{"formula": "aminated monoclinic HfO2(001), with 3.8 bridging NH2 and 3.8 bridging OH per nm²", "case": "O atom (in C5H7O2; bonded to C, and to Hf of the surface) of reacted acetylacetone (enol) (split into C5H7O2 (on Hf) and H (on N)), coverage 0.95 per nm²", "xc": "HSE06 ΔSCF on r2SCAN+rVV10 geometries", "remark": "its lab check passed, but had no case like this; the surface is metastable, as it has a lower form; other products may be lower", "O 1s XPS binding energy referred to the vacuum level of the surface before adsorption and calibrated to a single measured peak [eV]": 536.51, "XPS chemical shift of O 1s from the substrate component [eV]": 1.82}